elementary step *IrO(Me-amd) → *IrO + *Me-amd on Ir(111), Me-amd: N,N'-dimethylacetamidinate
functional: harmonic transition-state theory on r2SCAN+rVV10//rev-vdW-DF2
remark: the same calculation in rev-vdW-DF2 missed its lab check on barriers
200 °C forward rate constant, log10(k/s⁻¹): 11.1
300 °C forward rate constant, log10(k/s⁻¹): 11.4
400 °C forward rate constant, log10(k/s⁻¹): 11.6
log10 of the reverse rate constant in s⁻¹ at 300 °C, per site at unit coverages: 6.8

MoSi₂(101̄1) surface reaction CH₃NCH₂* → CH₃NCH* + H* (hexagonal crystal structure, Si-terminated slab)
functional: harmonic transition-state theory on rev-vdW-DF2
remark: this method missed its lab check on barriers
200 °C forward rate constant, log10(k/s⁻¹): 4.3
300 °C forward rate constant, log10(k/s⁻¹): 5.9
400 °C forward rate constant, log10(k/s⁻¹): 7.0
log10 of the reverse rate constant in s⁻¹ at 300 °C, per site at unit coverages: 3.5
log10 of the fraction of gas-phase collisions with the surface that lead to reaction at 300 °C: 0.0

surface reaction MoOI₃_ads → MoOI₂_ads + I_ads on single-crystal Mo(110)
functional: harmonic transition-state theory on r2SCAN+rVV10//rev-vdW-DF2
remark: the same calculation in rev-vdW-DF2 missed its lab check on barriers; the barrier may be too low, as DFT didn't follow the whole path
200 °C forward rate constant, log10(k/s⁻¹): 9.5
300 °C forward rate constant, log10(k/s⁻¹): 10.0
400 °C forward rate constant, log10(k/s⁻¹): 10.4
log10 of the reverse rate constant in s⁻¹ at 300 °C, per site at unit coverages: 8.1

reaction Rh(cod)(Cp)* + H* → Rh(cod)* + CpH* on Rh(211), cod: 1,5-cyclooctadiene
functional: harmonic transition-state theory on r2SCAN+rVV10//rev-vdW-DF2
remark: the same calculation in rev-vdW-DF2 missed its lab check on barriers; the saddle is only one stage's, and another may be higher; a lower path, on which other bonds change too, may exist; DFT didn't follow the whole path; the slab's lower magnetic state isn't used
log10 of the site-normalized forward rate constant in s⁻¹ at unit coverages, 200 °C: 1.5
log10 of the site-normalized forward rate constant in s⁻¹ at unit coverages, 300 °C: 3.6
log10 of the site-normalized forward rate constant in s⁻¹ at unit coverages, 400 °C: 5.0
log10 of the reverse rate constant in s⁻¹ at 300 °C, per site at unit coverages: -6.7

surface reaction cyclo[C(CH₂CH₃)CH₂CH₂CH₂CH₂](ads) → cyclo[C(CH₂CH₃)CH₂CH₂CH₂CH](ads) + H(ads) on Ru(101̄1)
functional: harmonic transition-state theory on optB88-vdW//rev-vdW-DF2
remark: the same calculation in rev-vdW-DF2 missed its lab check on barriers
200 °C forward rate constant, log10(k/s⁻¹): 12.9
300 °C forward rate constant, log10(k/s⁻¹): 12.9
400 °C forward rate constant, log10(k/s⁻¹): 12.9
log10 of the reverse rate constant in s⁻¹ at 300 °C, per site at unit coverages: 6.2

the reaction NH3* + F* → NH2* + HF* on N-terminated ε-TaN(10-11)
functional: harmonic transition-state theory on rev-vdW-DF2
remark: this method missed its lab check on barriers; the saddle has no imaginary mode on a rigid slab; a reactant or product has no intact minimum
log10 of the site-normalized forward rate constant in s⁻¹ at unit coverages, 200 °C: -8.6
log10 of the site-normalized forward rate constant in s⁻¹ at unit coverages, 300 °C: -5.0
log10 of the site-normalized forward rate constant in s⁻¹ at unit coverages, 400 °C: -2.5

dissociation of Al(CH₃CH(CH₂)CH₃)2Cl* into Al(CH₃CH(CH₂)CH₃)2* and Cl* on Al/Ni-terminated NiAl(110)
functional: harmonic transition-state theory on RPBE//rev-vdW-DF2
remark: the saddle has no imaginary mode on a rigid slab
200 °C forward rate constant, log10(k/s⁻¹): 8.7
300 °C forward rate constant, log10(k/s⁻¹): 9.4
400 °C forward rate constant, log10(k/s⁻¹): 9.9
log10 of the reverse rate constant in s⁻¹ at 300 °C, per site at unit coverages: 10.2
log10 of the fraction of gas-phase collisions with the surface that lead to reaction at 300 °C: -10.1

cyclo[CH(SiH₃)CHCHCHCH]* → cyclo[CH(SiH₂)CHCHCHCH]* + H* on Si-terminated C54-TiSi₂(111)
functional: harmonic transition-state theory on r2SCAN+rVV10//rev-vdW-DF2
remark: the same calculation in rev-vdW-DF2 missed its lab check on barriers
200 °C forward rate constant, log10(k/s⁻¹): 11.5
300 °C forward rate constant, log10(k/s⁻¹): 11.6
400 °C forward rate constant, log10(k/s⁻¹): 11.7
log10 of the reverse rate constant in s⁻¹ at 300 °C, per site at unit coverages: 8.8
log10 of the fraction of gas-phase collisions with the surface that lead to reaction at 300 °C: -0.2

reaction B2* → 2 B* on Al-terminated θ-CuAl2(001)
functional: harmonic transition-state theory on r2SCAN+rVV10//rev-vdW-DF2
remark: the same calculation in rev-vdW-DF2 missed its lab check on barriers; the saddle has no imaginary mode on a rigid slab; the surface itself rearranges; the barrier may be too low, as DFT didn't follow the whole path
200 °C forward rate constant, log10(k/s⁻¹): 2.2
300 °C forward rate constant, log10(k/s⁻¹): 4.1
400 °C forward rate constant, log10(k/s⁻¹): 5.5
log10 of the reverse rate constant in s⁻¹ at 300 °C, per site at unit coverages: 6.8

reaction cyclo[CH2CH2CHCHCH]* → CpH* + H* on Si-terminated IrSi(011) (axes b < a < c)
functional: harmonic transition-state theory on optB88-vdW//rev-vdW-DF2
remark: the same calculation in rev-vdW-DF2 missed its lab check on barriers
200 °C forward rate constant, log10(k/s⁻¹): 1.6
300 °C forward rate constant, log10(k/s⁻¹): 3.6
400 °C forward rate constant, log10(k/s⁻¹): 5.0
log10 of the reverse rate constant in s⁻¹ at 300 °C, per site at unit coverages: 4.1

CHOH(ads) → CH(ads) + OH(ads) on CoSi₂(111) with Si termination
functional: harmonic transition-state theory on r2SCAN+rVV10//rev-vdW-DF2
remark: the same calculation in rev-vdW-DF2 missed its lab check on barriers
200 °C forward rate constant, log10(k/s⁻¹): 7.5
300 °C forward rate constant, log10(k/s⁻¹): 8.4
400 °C forward rate constant, log10(k/s⁻¹): 9.0
log10 of the reverse rate constant in s⁻¹ at 300 °C, per site at unit coverages: 3.0

reaction AlH(EtCp)* → Al(EtCp)* + H* on Al-terminated RuAl(100)
functional: harmonic transition-state theory on RPBE//rev-vdW-DF2
200 °C forward rate constant, log10(k/s⁻¹): 8.5
300 °C forward rate constant, log10(k/s⁻¹): 9.4
400 °C forward rate constant, log10(k/s⁻¹): 10.1
log10 of the reverse rate constant in s⁻¹ at 300 °C, per site at unit coverages: 13.1

surface reaction NH(ads) → H(ads) + N(ads) on Al/Co-terminated CoAl(110)
functional: harmonic transition-state theory on rev-vdW-DF2
remark: this method missed its lab check on barriers
200 °C forward rate constant, log10(k/s⁻¹): 0.3
300 °C forward rate constant, log10(k/s⁻¹): 2.6
400 °C forward rate constant, log10(k/s⁻¹): 4.3
log10 of the reverse rate constant in s⁻¹ at 300 °C, per site at unit coverages: -0.2

the reaction CHCHCHCHCH* → CHCHCCHCH* + H* on Ni(111)
functional: harmonic transition-state theory on optB88-vdW//rev-vdW-DF2
remark: the same calculation in rev-vdW-DF2 missed its lab check on barriers
200 °C forward rate constant, log10(k/s⁻¹): 10.2
300 °C forward rate constant, log10(k/s⁻¹): 10.7
400 °C forward rate constant, log10(k/s⁻¹): 11.1
log10 of the reverse rate constant in s⁻¹ at 300 °C, per site at unit coverages: 8.1

the reaction SiHBr* → SiH* + Br* on Si-terminated Mo3Si(110)
functional: harmonic transition-state theory on RPBE//rev-vdW-DF2
200 °C forward rate constant, log10(k/s⁻¹): 8.4
300 °C forward rate constant, log10(k/s⁻¹): 9.2
400 °C forward rate constant, log10(k/s⁻¹): 9.8
log10 of the reverse rate constant in s⁻¹ at 300 °C, per site at unit coverages: 9.7

the reaction CHOH* → HCO* + H* on Al-terminated γ-TiAl(110)
functional: harmonic transition-state theory on r2SCAN+rVV10//rev-vdW-DF2
remark: the same calculation in rev-vdW-DF2 missed its lab check on barriers; the slab's lower magnetic state isn't used
200 °C forward rate constant, log10(k/s⁻¹): 9.2
300 °C forward rate constant, log10(k/s⁻¹): 9.9
400 °C forward rate constant, log10(k/s⁻¹): 10.3
log10 of the reverse rate constant in s⁻¹ at 300 °C, per site at unit coverages: -2.1

the reaction Ti(N(CH3)2)2Cl2* → Ti(N(CH3)2)2Cl* + Cl* on Al-terminated Al3Ti(110)
functional: harmonic transition-state theory on RPBE//rev-vdW-DF2
200 °C forward rate constant, log10(k/s⁻¹): 9.1
300 °C forward rate constant, log10(k/s⁻¹): 9.8
400 °C forward rate constant, log10(k/s⁻¹): 10.4
log10 of the reverse rate constant in s⁻¹ at 300 °C, per site at unit coverages: 6.5
log10 of the fraction of gas-phase collisions with the surface that lead to reaction at 300 °C: -11.1

dissociation of Al(CH₃CH(CH₂)CH₃)3Cl* into Al(CH₃CH(CH₂)CH₃)3* and Cl* on Al/Ir-terminated IrAl(110)
functional: harmonic transition-state theory on rev-vdW-DF2
remark: this method missed its lab check on barriers; a bond is so stretched that an adsorbate may be little more than its pieces; the barrier may be far too high, as the path may not begin at the reactant's lowest pose; only an estimate, as no saddle converged
200 °C forward rate constant, log10(k/s⁻¹): 5.6
300 °C forward rate constant, log10(k/s⁻¹): 6.7
400 °C forward rate constant, log10(k/s⁻¹): 7.4

surface reaction SiH₃_ads → SiH₂_ads + H_ads on single-crystal Cu(111)
functional: harmonic transition-state theory on rev-vdW-DF2
remark: this method missed its lab check on barriers
200 °C forward rate constant, log10(k/s⁻¹): 9.1
300 °C forward rate constant, log10(k/s⁻¹): 9.7
400 °C forward rate constant, log10(k/s⁻¹): 10.1
log10 of the reverse rate constant in s⁻¹ at 300 °C, per site at unit coverages: 10.9

H atom transfer from adsorbed SiH₃ to the Si-terminated (112) surface of tetragonal WSi₂, leaving SiH₂*
functional: harmonic transition-state theory on optB88-vdW//rev-vdW-DF2
remark: the same calculation in rev-vdW-DF2 missed its lab check on barriers; no saddle, as the path falls straight to the products
200 °C forward rate constant, log10(k/s⁻¹): 7.7
300 °C forward rate constant, log10(k/s⁻¹): 8.3
400 °C forward rate constant, log10(k/s⁻¹): 8.7
log10 of the reverse rate constant in s⁻¹ at 300 °C, per site at unit coverages: 6.2

decomposition of adsorbed SiF(CH₃)₂ to adsorbed SiFCH₃ and adsorbed CH₃ on the W(110) surface
functional: harmonic transition-state theory on rev-vdW-DF2
remark: this method missed its lab check on barriers
200 °C forward rate constant, log10(k/s⁻¹): 7.7
300 °C forward rate constant, log10(k/s⁻¹): 8.6
400 °C forward rate constant, log10(k/s⁻¹): 9.2
log10 of the reverse rate constant in s⁻¹ at 300 °C, per site at unit coverages: 4.1